Calculations on ordered W1.5Mo1.5S10 (Pm) (carriers: holes) with HSE06 with spin-orbit coupling where it matters, averaged at 300 K, over all directions yield a mean hole mass in HSE06 of 0.54 mₑ.
With r2SCAN, we obtain for a (001) slab of Ge2 Hf2 Ni1 Pd1 (P-4m2) (no spin) a surface energy of 1.78 J/m2.
With r2SCAN, we obtain for Ti1 W3 (R-3m) a bulk modulus of 259 GPa.
Calculations on Ge2 In1 Te4 (R-3m) with rVV10 yield a volume of 30.4 Å³/atom.